First-principles data

* CuAu-type InGaAs₂, complex of a zinc-on-gallium substitution and a tellurium-on-arsenic substitution (Zn_Ga–Te_As), In and Ga in alternate (001) planes (the real alloy is mostly random), charge 0, atom: Te with 1 Ga at 2.69 Å, 1 Zn at 2.74 Å and 2 In at 2.82 to 2.83 Å, part of the defect: r2SCAN meta-GGA Te Bader charge q (ground state) -0.55 e